Calculated properties

LaRuPdSi2 [I-4m2] was studied in r2SCAN meta-GGA, where its a-axis lattice constant equals 4.146 angstrom and its c lattice constant equals 10.39 angstrom. Cd4Hg2Se5Te [Cm] was studied in TASK, where its calculated max. energy gap near E_F equals 0.920 eV and its calculated E_LUMO − E_HOMO equals 0.920 eV. A (101) slab of VMo4GeSi2 [I4/mcm] (8.6 Å film) was studied in HSEsol, where its calculated band gap equals 0.0 eV. A neutral Au antisite on the In site (Au_In) in Au8CuIn2 [Immm] (33-atom cell) was studied in r²SCAN+SOC, where its electronic density of states near the Fermi level (within about 0.4 eV) equals 0.310 states/eV per atom. Within HSE06 hybrid DFT, a (100) slab of AgCd2AlSe4 [I-42m] (6.0 Å film) is found to have a mean nearest-neighbour (NN) spacing of 2.430 angstrom, a film thickness t from the outermost nuclear positions of 6.156 angstrom and a minimum nearest-neighbour distance of 2.324 angstrom. Within r²SCAN-L, ordered In0.625Ga0.375 [Fmmm] is found to have an electronic density of states near the Fermi level (within about 0.4 eV) of 0.447 states/eV per atom. Within MACE-MPA-0 (machine-learned potential), IrNiCu2Ag3 [Cm] is found to have a Hill shear modulus of 30.36 GPa, an isotropic Young's modulus in the Voigt–Reuss–Hill (VRH) scheme of 84.18 GPa, a largest normal-mode wavenumber at the simulation cell's Brillouin-zone center of 218.8 cm^-1, an alloy formation enthalpy from the Cm parent compounds IrNiCu5 and IrNiAg5 of 55.65 meV/atom, a Poisson's ratio from the Hill-averaged bulk and shear moduli of 0.387 and a polycrystalline longitudinal sound velocity of 3.813 km/s. Within DFT (PBEsol), a neutral Ag-on-Sc antisite in Sc2AgGa [Fm-3m] (32-atom cell) is found to have an electronic density of states near the Fermi level (within about 0.4 eV) of 0.788 states/eV per atom. Neutral interstitial F (F_i) in FrTl2F7 [Cmmm] (30-atom cell, from the pure elements) was studied in HSE06 hybrid DFT (remark: doubtful: it includes the strain energy of another functional's geometry), where its formation energy equals 1.1 eV. Within DFT (PBEsol), Cs4Se2TeS3 [P1] is found to have an average volume per atom of 36 Å^3/atom. Within r2SCAN meta-GGA, a (10-10) slab of Nb2RhAl3 [P6_3/mmc] (9.0 Å film) is found to have a mean nearest-neighbour (NN) spacing of 2.599 angstrom, a film thickness t from the outermost nuclear positions of 7.627 angstrom and a minimum nearest-neighbour distance of 2.457 angstrom. Within r2SCAN meta-GGA, VRh2Pt [Ama2] is found to have an a-axis lattice constant of 4.316 angstrom, a unit-cell parameter b of 9.431 angstrom, a c lattice constant of 5.422 angstrom, a calculated density of 13.60 g/cm3, a mean nearest-neighbour (NN) spacing of 2.658 angstrom and a minimum nearest-neighbour distance of 2.652 angstrom. Within DFT (PBEsol), a (110) slab of Sc2RuIr [Fm-3m] (9.0 Å film) is found to have a surface formation energy of 2.3 J m-2. Within HSE06 hybrid DFT, a Sr-for-Ba substitution (Sr_Ba) (4-fold site) in Ba5As2 [C2/c] (10% Sr) is found to have an electronic density of states near the Fermi level (within about 0.4 eV) of 0.702 states/eV per atom. Within HSE06 hybrid DFT, a neutral P-on-Sb antisite in In3PSb2 [P-3m1] (24-atom cell) is found to have an electronic density of states near the Fermi level (within about 0.4 eV) of 0.380 states/eV per atom. A Pb-for-Ag substitution (Pb_Ag) in AgNiTe2 [R-3m] (1 in 7) was studied in r²SCAN+rVV10 (remark: doubtful), where its substitution energy equals 0.1 eV. Within HSE06 hybrid DFT, Ti3Te4 [C2/m] is found to have a calculated band gap of 0.0 eV. Within DFT (PBEsol), Ta3NbO8F4 [Pmm2] is found to have a calculated band gap of 2.3 eV. Within HSE06 hybrid DFT, neutral interstitial Ga (Ga_i) in EuGa4 [I4/mmm] (25-atom cell, Ga-rich) (remark: doubtful: it includes the strain energy of another functional's geometry) is found to have a formation energy of 3.9 eV. A Mg-for-In substitution (Mg_In) (next to 5 Te) in In4SSe2Te3 [Cm] (1 in 12) was studied in rMS-RPBEl, where its electronic density of states near the Fermi level (within about 0.4 eV) equals 0.232 states/eV per atom. An Au-for-Pd substitution (Au_Pd) in PdCuIn4 [I422] (12.5% Au) was studied in r²SCAN+SOC, where its electronic density of states near the Fermi level (within about 0.4 eV) equals 0.385 states/eV per atom. Within DFT-LDA, neutral interstitial Mn (Mn_i) in MgMnSn4 [Fmmm] (24-atom cell) is found to have an electronic density of states near the Fermi level (within about 0.4 eV) of 0.618 states/eV per atom, a spin polarization around the Fermi energy of -0.17 %, a net spin magnetisation per cell of 2.651 μ_B and a largest single-site spin moment (m_max) of 2.621 μ_B. BaPt4Ge12 [Im-3] was studied in DFT (PBEsol), where its electronic density of states near the Fermi level (within about 0.4 eV) equals 0.475 states/eV per atom. Within TM, a neutral Nb vacancy (site 1 of 4) in Nb15Ru [Pm-3m] (32-atom cell) is found to have an electronic density of states near the Fermi level (within about 0.4 eV) of 1.223 states/eV per atom. A Sb-for-S substitution (Sb_S) (2-fold site) in a sheet of tin sesquisulfide (1 in 18) was studied in r²SCAN+D3(BJ) (remark: doubtful), where its electron work function equals 5.0 eV. A neutral Sr vacancy in a sheet of SrGe2As2 (35-atom cell, from the pure elements) was studied in mBEEF (remark: doubtful: it includes the strain energy of another functional's geometry), where its formation energy equals 2.9 eV. Within rVV10, Sb substituting for Sn (site 1 of 3) in Sn3PtS4Se4 [P3m1] (1 in 9) is found to have a calculated E_LUMO − E_HOMO of 0.000 eV. A (100) slab of Sc2Te [C2/m] (15.0 Å film) was studied in HSE06 hybrid DFT, where its electronic density of states near the Fermi level (within about 0.2 eV) equals 0.510 states/eV per atom. Within DFT (PBEsol), Zr5C4N [Immm] is found to have a Debye temperature from elastic constants of 726.4 K. Within HSE06 hybrid DFT, a (100) slab of VZnGa2 [I-4m2] (5.4 Å film) (remark: doubtful) is found to have an electron work function of 4.3 eV. A Zn-for-Pt substitution (Zn_Pt) in Mg4PtSi2 [R-3m] (1 in 4) was studied in HSEsol, where its electronic density of states near the Fermi level (within about 0.4 eV) equals 0.261 states/eV per atom. The (110) surface of GaAlNAs [P2221] (3.6 Å film) was studied in r2SCAN meta-GGA, where its CBM depth below vacuum equals 3.1 eV.